Computed values

HfGeO4 (Cmmm), (100) surface, 9.9 Å film | MACE-MPA-0+D3(BJ) (machine-learned potential) | surface formation energy: 1.11 J/m²
LiPd2Sn(110) surface (Fm-3m, #225), 4.5 Å thick film | DFT (PBE) | surface formation energy: 0.83 J/m²
wurtzite InAs(10-10) surface (P63mc, #186), 7.5 Å thick film | DFT (PBE) | surface formation energy: 0.37 J/m² [experiment: InAs (F-43m): surface energy = 0.43 J/m² (single crystal, (110) face, indentation)]
GeSb2Te4(10-11) surface (R-3m, #166), 7.3 Å thick film | PBE+rVV10L (remark: doubtful: it includes the strain energy of another functional's geometry) | surface formation energy: 0.39 J/m²
GaVC2(10-10) surface (P63mc, #186), 14.3 Å thick film | optB88-vdW (remark: doubtful: it includes the strain energy of another functional's geometry) | surface formation energy: 1.88 J/m²
AlB2-type LuB2(11-20) surface, 8.0 Å thick film | DFT (r2SCAN) | surface formation energy: 2.61 J/m²
BeZn3S3Se(11-20) surface (P3m1, #156), 7.5 Å thick film | PBE+D3(BJ) (remark: doubtful: it includes the strain energy of another functional's geometry) | surface formation energy: 0.51 J/m²
monoclinic NaNiO2(100) surface, 5.0 Å thick film | DFT (r2SCAN) | surface formation energy: 1.25 J/m²